DFT results

- Pd8AgTe2 [C2/m]: r²SCAN atomic volume 16.9 Å³/atom
- Ca2ZnO3 [Immm], (010) surface, 14.0 Å film: r2SCAN+D3(BJ)-ATM electron affinity 1.27 eV